Formula & Case & Functional & Remark & FS energy vs. lone neutral passivated center and H$_{2}$(g) [eV] \\
\hline
threefold-coordinated Si with back bonds to one Ge, one O and one Si near the interface of HfO$_{2}$/SiO$_{2}$ on Si-strained Si$_{0.5}$Ge$_{0.5}$(001) & 0.4 Å into the Si0.5Ge0.5 from interface 4, the lower (001) face of Si0.5Ge0.5 against SiO2, total charge 0, reaction: Si-H + H′2 → Si-H′ + HH′ & r2SCAN+rVV10 & one path at one site in one model; the products have a lower arrangement; the same calculation in HSE06 missed its lab check & 0.41 \\